Computed values

Within DFT-PBEsol, CoGe2NiSi2 (R-3m, rhombohedral) is found to have a D(E) averaged from about 0.2 eV below to about 0.2 eV above EF of 0.207 states/eV per atom.
Within WC, InAlPSb (Pmm2) (at 2 GPa) is found to have a D(E) averaged from about 0.2 eV below to about 0.2 eV above EF of 0.361 states/eV per atom.
AgMo (Cmmm, orthorhombic) (+3% uniaxial strain parallel to [100]) was studied in DFT-PBEsol, where its D(E) averaged from about 0.2 eV below to about 0.2 eV above EF equals 0.699 states/eV per atom and its avg. Fermi velocity vF equals 5.571 10⁵ m/s.
Within PBE+D3(BJ), Y4SSeTe4 (C2/m) (at 4 GPa) (remark: doubtful) is found to have a D(E) averaged from about 0.2 eV below to about 0.2 eV above EF of 0.109 states/eV per atom.
CdSn2Te3 (P-3m1, trigonal) was studied in DFT-r2SCAN (remark: doubtful), where its D(E) averaged from about 0.2 eV below to about 0.2 eV above EF equals 0.058 states/eV per atom.
B4Ta3Ti (Pm-3m, cubic) (lattice fixed to that of Ta3TiC4) was studied in rSCAN, where its D(E) averaged from about 0.2 eV below to about 0.2 eV above EF equals 0.192 states/eV per atom.
PtPdSi (F-43m) (-1.5% biaxial strain in the (001) plane) was studied in DFT-PBE, where its D(E) averaged from about 0.2 eV below to about 0.2 eV above EF equals 0.363 states/eV per atom, its avg. Fermi velocity vF equals 7.908 10⁵ m/s and its half-trace of the in-plane stress tensor (compression negative) equals -0.233 GPa.
NbTi (Pm-3m, cubic) was studied in DFT-PBE, where its D(E) averaged from about 0.2 eV below to about 0.2 eV above EF equals 2.050 states/eV per atom and its avg. Fermi velocity vF equals 3.730 10⁵ m/s.